Crystal, System, Method, Remark, Shortest Sn–N distance [angstrom], Change in bond vectors far from the dopant atoms (mean) [angstrom]
"freestanding Ga2O3 membrane with (100) faces and 6 cation layers, taken from the β polymorph (C2/m)", "indexed on a 12.2 × 3.0 × 5.8 Å cell, 2×1 cell, bare, doped with 1 Sn for Ga and 1 N for O per 35 Å² cell, dopants in the second cation layer", r2SCAN+rVV10, not checked against measurements, 2.05, 0.01